First-principles data

Crystal, Space group, Method, Result, experiment
Zn4Cd12TeSe15, R3m, r2SCAN+rVV10, bulk modulus 56 GPa, -
KAg2PS4, I-42m, DFT-r2SCAN, electronic permittivity by r2SCAN 5.46, -
GaIr2Sm2, Immm, DFT-r2SCAN, shear modulus 37 GPa; Young's modulus 101 GPa, -
SnGa16Mg7Te16Se16, C2, HSEsol, calculated band gap with spin-orbit coupling 1.88 eV; density 4.92 g/cm³; energy above competing phases 45 meV/atom, -
InAg2BS4, I-4, "an optimally tuned hybrid (PBE-based, with a spin-orbit correction)", "calculated excess of the least direct gap over the band gap, by the optimally tuned hybrid 0.24 eV", -
Hg2CaSe2S, Cmc2_1, r2SCAN+rVV10, formation energy -0.82 eV/atom, -
KTbSe4, P4/nbm, r2SCAN+rVV10, bulk modulus 41 GPa, -
Zn3Ni4Mn, I4/mmm, DFT-r2SCAN, volume 11.7 Å³/atom, -
Cu3Be, P4/mmm, DFT-r2SCAN, bulk modulus 160 GPa, -
La3HgN, Pm-3m, DFT-r2SCAN, shear modulus 38 GPa; Young's modulus 96 GPa, -
β-Al2Ca3N4, -, r2SCAN+rVV10, density 3.24 g/cm³; energy above competing phases -14 meV/atom; cohesive energy 5.10 eV/atom, "Al2Ca3N4 (monoclinic, first polymorph): density 3.097 g/cm³ (single crystal, calculated from X-ray cell)"
cubic ZrO2, Fm-3m, DFT-HSE06, formation energy -3.54 eV/atom, "ZrO2 (monoclinic, P21/c): formation enthalpy -1100 kJ/mol (298 K)"